formula	system	method	remark	result
interstitial O in a stack of amorphous ZrO2 between TiN(001) electrodes with 5.2 more O per nm²	2.3 Å inside the electrode from interface 1, 8.6×10¹³ per cm²	hybrid DFT (HSE06)	one site in one model; the defect moves or rebonds away from this site; includes a wider rearrangement of the stack; not checked against measurements	formation energy at the electrode's Fermi level (against O2 molecules) -0.17 eV
oxygen interstitial in a-In2O3	charge -2, as an oxide ion, with O bonded to In at 2.10 Å, In at 2.12 Å, In at 2.18 Å	DFT (r2SCAN)	a learned potential made the glass	highest harmonic wavenumber of the defect's atoms, with the host held 536 cm-1; Bader charge of that O -1.27 e
m-HfO2	O_i–O_i pair, charge +1, spin 1/2, about C1 symmetry, nucleus: O with 3 Hf at 2.05 to 2.11 Å and 1 O at 2.25 Å, 2.25 Å from the atom with the most spin	hybrid DFT (HSE06)	-	net p spin on the atom (in its PAW sphere) 0.099 electrons
the gas-phase ion-pair formation e⁻ + PF4 → PF3⁺ + F⁻ + e⁻	-	PBE0-D3(BJ)//ωB97X-D3(BJ)	not checked against measurements	thermochemical threshold energy at 0 K 10.43 eV